First-principles data

In2GaSb3 in P21, neutral Sb-on-Ga antisite, 24-atom cell, from the pure elements by DFT-PBEsol (remark: doubtful) → defect formation enthalpy ΔH_f 1.41 eV
B2W3 in P4/mbm, neutral W vacancy defect (6-fold site), W-rich case, periodic cell with 30 atoms by DFT-PBEsol → defect formation enthalpy ΔH_f 2.11 eV
Ba7BiO2Sb2 in I4/mmm, neutral H interstitial defect, pure-element reservoirs, 24-atom supercell by DFT-PBEsol → defect formation enthalpy ΔH_f -0.40 eV
Y5SiSe5 in P-1, neutral Se interstitial, 33-atom cell, from the pure elements by r2SCAN+rVV10 (remark: doubtful: it includes the strain energy of another functional's geometry) → defect formation enthalpy ΔH_f 0.49 eV